First-principles data

formula, symmetry, case, method, result
cubic perovskite potassium trifluoroberyllate, -, -, r2SCAN meta-GGA, volume 10.0 Å³ per atom
NaLi2BeAlS4, "P21, No. 4", -, DD-r2SCANH, computed band gap 6.16 eV
BaAg5, "P6/mmm, No. 191", -, r2SCAN meta-GGA, magnetic moment 0.00 μB per atom
Li4Pd5O12, "C2/c, No. 15", -, r2SCAN meta-GGA, density 5.52 g/cm³; cohesive energy 3.95 eV/atom
RhPt4Al3, Pbam, -, DFT (PBE), shear modulus 74.8 GPa; Young's modulus 200 GPa
ThSeBr2, "C2/m, No. 12", -, rev-vdW-DF2, density 6.66 g/cm³; energy above competing phases 27 meV/atom
TmAgSn2Te4, "Cmmm, No. 65", -, HSEsol, volume 29.3 Å³ per atom
TaFeSi, "Pnma, No. 62", non-spin-polarized, r2SCAN meta-GGA, volume 13.2 Å³ per atom
Ti6O2S, "P63/mmc, No. 194", non-spin-polarized, DFT (PBE), computed band gap 0.00 eV
FeF3·2H2O, "C2/m, No. 12", -, HSE06+D3, largest atomic moment 4.10 μB; magnetisation 0.00 T
CeU2O7, "Imm2, No. 44", -, r2SCAN+U, largest atomic moment 0.88 μB; magnetisation 0.00 T; lead of parallel spins over the best other order -2 meV per magnetic atom
Ba2NiTiO6, R-3m, -, r2SCAN meta-GGA, magnetic moment 0.00 μB per atom
Na3TlSiO4, P-1, -, r2SCAN meta-GGA, magnetic moment 0.00 μB per atom
Na10Ba2O7, "Cm, No. 8", -, r2SCAN meta-GGA, volume 16.5 Å³ per atom
CoVO4, Cc, no spin, r2SCAN+U, shear modulus 89.9 GPa; Young's modulus 233 GPa
CsMn3Te4, P2, -, DFT (PBE), formation energy -0.38 eV per atom